Calculations on Cs$_2$Na$_2$HfTe$_4$ (C222) with PET-OMat-S (machine-learned potential) (remark: without LO-TO splitting) yield a highest Γ-point phonon frequency of 205 cm^-1.

With PET-OMat-S+D3(BJ) (machine-learned potential), we obtain for solid hydrogen peroxide (HO) (remark: without LO-TO splitting) a highest Γ-point phonon frequency of 3147 cm^-1.